Simulation summary

Crystal	Space group	System	Theory	Remark	Result
Cu2GeSeTe2	Imm2	(100) surface, 6.4 Å film	PBEsol	doubtful	DOS within ~0.2 eV of EF 0.214 states/eV per atom
PtBaAs₂O₈	C2/m, no. 12	point defect V_O⁰ (site 3 of 3), 36-atom cell	PBEsol	-	calculated widest gap in the density of states around EF 1.137 eV; calculated ε(lowest unoccupied) − ε(highest occupied) 1.137 eV
TaBa₂O₄	I4/mmm, no. 139	-	SevenNet-0 (machine-learned potential)	-	average volume per atom 17 Å3/atom
AuRb₂K₃O₂Te	P4̄m2, no. 115	-	r2SCAN	-	ΘD (elastic) 180.0 K
NiPd₂Pt₂Fe₅	P4mm, no. 99	(110) surface plane, 3.7 Å film	PBEsol	-	DOS within ~0.2 eV of EF 1.045 states/eV per atom; spin polarization around the Fermi energy -64.18 %; largest on-site spin moment 3.107 Bohr magnetons
PtIr₂Ge₄	C2/m, no. 12	-	PBEsol	-	calculated electronic band gap 0.0 eV
RhNb₃	Fm3̄m, no. 225	-	r²SCAN+SOC	-	DOS within ~0.2 eV of EF 0.600 states/eV per atom; avg. Fermi velocity vF 3.827 10⁵ m/s
InBP₂	P3m1, no. 156	-	r2SCAN	-	lattice parameter a 3.647 Å; unit-cell parameter c 12.63 Å; ρ 4.282 g/cm3; ⟨dNN⟩ 2.173 Å; shortest interatomic distance 1.957 Å